DFT results

Formula  Space group  Case  Theory  Calculated gap between filled and empty levels [eV]
orthorhombic YSc2N3  No. 59  C-on-N substitution (next to 4 Sc and 2 Y), 2.78% C  PBEsol  0.000
Ge8S3SeTe4  P1  Al substituting for Ge (site 2 of 8), 1 in 16  LDA  0.000